DFT (r2SCAN) run on β-gallium oxide, Mg interstitial defect, in the lowest-energy configuration along its migration path (remark: a rival form or path lies close; not checked against measurements) finished: relaxation volume ΔV_rel of the +2 charge state, Fermi energy at the valence band edge = 15.8 Å3, relaxation volume of the defect with charge +2, electron chemical potential at the CBM = 30.2 Å3
DFT-LDA run on rutile TiO2 with 1 Ga for Ti and 1 Sb for Ti in 8 formula units, lowest arrangement found, stress-free, space group Imm2, the ideal rutile cell's axes a ≤ b, single domain at 0 K and fixed strain (remark: the same calculation in r2SCAN+rVV10 missed its lab check; undoped rutile TiO2 comes out much too soft) finished: average total (electronic + ionic) dielectric constant = 110, ε_s along a = 109, static dielectric tensor component ε_bb = 109, total (ionic + electronic) dielectric constant in the c direction = 111
DFT (r2SCAN) run on Sc-doped wurtzite AlN with Sc on 41.7% of cation sites, (0001) film, -3% biaxial strain, one Al28Sc20N48 SQS (remark: not checked against measurements) finished: lattice constant a = 3.208 angstrom, c = 5.204 angstrom
HSE06 on r2SCAN+rVV10 geometries run on MoS2/WS2/MoS2 trilayer with AbA BcB CaC stacking (bottom to top), stacking order: bottom → top, anions: uppercase, in-plane lattices: strained to match (remark: not checked against measurements) finished: computed E_g = 1.42 eV
RPBE run on V_O near the a-Al2O3/a-InGaZn4O7 interface, 6.4 Å into the amorphous InGaZn4O7 from interface 1, total charge 0, reaction: the O vacancy + H2 → 2 H on its cations (remark: one path at one site in one model; not checked against measurements) finished: energy barrier from the initial state to the transition state = 0.90 eV, E_a,rev = 1.05 eV, energy difference between final and initial states, E_f − E_i = -0.15 eV
r2SCAN-D4/SMD//B3LYP-D4 with no outer waters run on ligand exchange reaction [Fe(H2O)6]³⁺ + C5H8NO2⁻ → [Fe(C5H9NO2)(OH)(H2O)4]²⁺ + H2O in water, ligand, in any protonation state: L-prolinate (remark: the same calculation in ωB97M-V/SMD missed its lab check; the method's mean absolute error on like measurements is 8.8 log units) finished: log K for binding at 25 °C = 28.5
rev-vdW-DF2 run on SiOCH3 adsorbed on the (10-12) facet of NbSi2 with Si as the terminating layer finished: shortest Si(adsorbate)–Si(surface) bond length = 2.43 angstrom, smallest bond length between Si of the adsorbate and Nb of the surface = 2.65 angstrom, C–H bond length in the adsorbate = 1.10 angstrom, C–O bond length in the adsorbate = 1.44 angstrom, O–Si bond length in the adsorbate = 1.65 angstrom
DFT (r2SCAN) run on trigonal yttrium oxyfluoride, W interstitial defect (remark: this charge state isn't settled) finished: shortest W–O bond length, q = +6 = 1.92 angstrom, shortest W–O bond length, q = +4 = 2.06 angstrom, shortest W–O bond length, q = +3 = 2.18 angstrom, shortest W–O bond length, q = +2 = 2.23 angstrom, shortest W–O bond length, q = +1 = 2.23 angstrom, shortest W–O bond length, q = 0 = 2.25 angstrom
optB88-vdW//rev-vdW-DF2 run on EtCp adsorbed on Si-terminated IrSi(011) (axes b < a < c) (remark: the same calculation in rev-vdW-DF2 missed its lab check) finished: E_f (vs. CH4(g), H2(g)) = 5.81 eV
PW6B95-D3(BJ)//ωB97X-D3(BJ) run on reactant complex of the gas-phase oxidative addition Rh(MeCp) + SiH2Cl2 → Rh(SiH2Cl)(MeCp)Cl, spin multiplicity 3 (remark: not checked against measurements) finished: relative enthalpy at 298 K (vs. separated reactants) = -134.8 kJ/mol
ωB97M-V//ωB97X-D3(BJ) run on TiCl3(OCH2CF3) → TiCl3 + OCH2CF3 (gas phase) (remark: not checked against measurements) finished: 0 K bond dissociation energy = 3.78 eV
transition-state theory on HSE06-D3(BJ)//r2SCAN+rVV10 run on methylated amorphous SiO2 (a model of SiOCH), with 2.8 Si-CH3 and 1.4 OH per nm², reaction [CHO2]* + Ru(EtCp)2 → EtCp* + [CHO2]Ru(EtCp) (Ru(EtCp)2 = bis(ethylcyclopentadienyl)ruthenium) at a full inhibitor layer of HCOOH (bound by HCOOH + OH* → CHO2* + H2O; 1.4 per nm²), 1.45 nm² cell, gas at 10 Pa (remark: not checked against measurements; one patch of a glass that a learned potential made; the slab may have a lower form; with estimated vibrations) finished: activation energy from the local Arrhenius slope for gaseous product desorption at 250 °C = 0.81 eV, log10 of the rate coefficient for desorption of the gaseous product in s⁻¹ at 250 °C = 9.1
transition-state theory with Eckart tunneling on PW6B95-D3(BJ)//ωB97X-D3(BJ) run on gas-phase reaction HF + Si(OSiH3)3 → H + SiF(OSiH3)3, second reactant: a molecular model of an E′ centre, which is a threefold Si with an unpaired electron; surface modeled: silica (remark: not checked against measurements) finished: log₁₀ of the rate coefficient in cm³ molecule⁻¹ s⁻¹ at 100 °C in the high-pressure limit = -21.2, log₁₀ of the rate coefficient in cm³ molecule⁻¹ s⁻¹ at 200 °C in the high-pressure limit = -19.5, log₁₀ of the rate coefficient in cm³ molecule⁻¹ s⁻¹ at 300 °C in the high-pressure limit = -18.4, log₁₀ of the rate coefficient in cm³ molecule⁻¹ s⁻¹ at 400 °C in the high-pressure limit = -17.6
DFT (r2SCAN) run on a-InGaZnO (In:Ga:Zn = 1:2:1), O atom (neighbours Ga at 1.86 Å (which has 5 O), Zn at 1.95 Å (4 O), In at 2.08 Å (5 O); 3.62 Å from the defect) at an O vacancy holding one H (charge -1; as H on metal; the missing O was bonded to 1 In, 2 Ga and 1 Zn; nearest metals Zn at 1.8 Å, In at 2.2 Å, Ga at 2.4 Å, Ga at 3.1 Å and Zn at 3.4 Å) (remark: such values missed their lab check; a learned potential made the glass; it may ionize in a larger cell; metals trap two of the electrons, and in HSE06 such forms are almost never as stable as charge +1) finished: nuclear quadrupole coupling constant C_Q of ¹⁷O = 4.10 MHz, quadrupolar asymmetry parameter η_Q = 0.19
r2SCAN+rVV10 run on Al-doped rutile TiO2 with 2 Al replacing Ti and 1 O vacancy per 8 formula units, lowest-energy configuration found, (110) film under 0% biaxial strain, space group Cm (remark: not checked against measurements) finished: normalized projection of the VBM onto O atoms = 0.98, normalized projection of the CBM onto Ti atoms = 0.89, normalized projection of the CBM onto O atoms = 0.09
RPBE//rev-vdW-DF2 run on atomic N adlayer on Al-terminated Al3Ta(110), surface cell area 1.4 nm² (remark: not checked against measurements) finished: E_f per adsorbate at 0.7 nm⁻² (average, referenced to N2(g)) = -0.39 eV, E_f per adsorbate at 2.2 nm⁻² (average, referenced to N2(g)) = -0.49 eV
r2SCAN+rVV10 run on SiH4 adsorbed on TiN(111) terminated by a complete O layer on the sites of the next N layer, molecularly adsorbed at 1.08 per nm² (remark: an idealized termination) finished: shortest adsorbate-surface Si(ads)···O(surf) contact (non-bonded) = 3.07 angstrom, largest change in Si-H bond length on adsorption = 0.002 angstrom
DFT (r2SCAN) run on YSi (Cmcm), Y vacancy (remark: this method missed its lab check on diffusion in compounds) finished: E_m (∥ a) = 2.16 eV, diffusion activation energy Q along the a axis, defect formation plus migration, stoichiometric composition at 300 °C = 4.24 eV, migration barrier along c = 2.16 eV, E_a of diffusion along [001], formation energy included, stoichiometric material at 300 °C = 4.24 eV
transition-state theory on PBE0-D3(BJ) run on the gas-phase reaction P(OEt)3 → P(OH)(OEt)2 + C2H4 (remark: not checked against measurements) finished: log10 of the high-pressure-limit rate constant in s⁻¹ at 200 °C = -13.8, log10 of the high-pressure-limit rate constant in s⁻¹ at 300 °C = -9.1, log10 of the high-pressure-limit rate constant in s⁻¹ at 400 °C = -5.7
RPBE ΔSCF on r2SCAN+rVV10 geometries run on gaseous triethoxyborane (B(OEt)3), C atom (bonded to 3 H and C; one of 3 alike), isolated, in vacuum finished: C 1s BE (vs. E_vac, one-point calibration to experiment) = 290.46 eV, C 1s BE shift from C with 4 bonded H neighbors in CH4 vapor = -0.38 eV
DFT (r2SCAN) run on a-InGaZnO (In:Ga:Zn = 3:1:1), O atom (bonded to 1 In, 1 Ga and 2 Zn at 1.94 to 2.15 Å), no defects, quench #1 (remark: such values missed their lab check; a learned potential made the glass) finished: nuclear quadrupole coupling constant C_Q of ¹⁷O = -3.01 MHz, quadrupolar asymmetry parameter η_Q = 0.67
ωB97M-V//ωB97X-D3(BJ) run on gaseous SiMeF3, name: trifluoro(methyl)silane (remark: the ion is at best metastable) finished: adiabatic electron affinity EA_ad = -0.95 eV
harmonic transition-state theory on RPBE//rev-vdW-DF2 run on surface reaction MoO2(NH2)Br2(ads) → MoO2(NH)Br2(ads) + H(ads) on the Mo/N-terminated (001) plane of β-Mo2N finished: log10(k_f/s⁻¹) at 200 °C = -2.5, log10(k_f/s⁻¹) at 300 °C = 0.3, log10(k_f/s⁻¹) at 400 °C = 2.2, common logarithm of the rate constant of the back reaction in s⁻¹ per site, at 300 °C and unit coverages = 2.7
scalar-relativistic PBE0 run on single gas-phase pair of neutral Fe and Rh atoms, zero of energy at infinitely separated atoms, lowest electronic state obtained (remark: not checked against measurements) finished: interaction energy at a separation of 0.6 Å = 1004.3 eV, interaction energy at a separation of 0.7 Å = 541.7 eV, interaction energy at a separation of 0.8 Å = 305.8 eV, interaction energy at a separation of 0.9 Å = 179.3 eV, interaction energy at a separation of 1 Å = 106.8 eV, interaction energy at a separation of 1.1 Å = 63.46 eV